First-principles data

| compound | symmetry | system | functional | remark | defect formation enthalpy ΔH<sub>f</sub> [eV] |
|---|---|---|---|---|---|
| Ge<sub>4</sub>Si<sub>9</sub>C | #8 | neutral germanium vacancy (VGe) (next to 1 Ge and 3 Si), 28-atom host supercell, chemical potentials taken from the elemental phases | PBEsol | doubtful: a label or description may not fit the structure that was computed | 2.30 |
| AgVF<sub>6</sub> | #12 | neutral vanadium vacancy (Vac<sub>V</sub>), 32-atom host supercell, chemical potentials taken from the elemental phases | PBEsol | - | 15.32 |